According to HISS, In$_6$Pd$_5$ in C2/m, No. 12 has a DOS near E$_F$ (about ±0.4 eV) of 0.265 states/eV per atom. At the TM level, a Bi dopant on a Mo site (Bi$_\text{Mo}$) (site 1 of 2) in Mo$_2$WTaSe$_8$ in Cm, No. 8 (substitution level 1/4) shows a DOS near E$_F$ (about ±0.4 eV) of 0.463 states/eV per atom.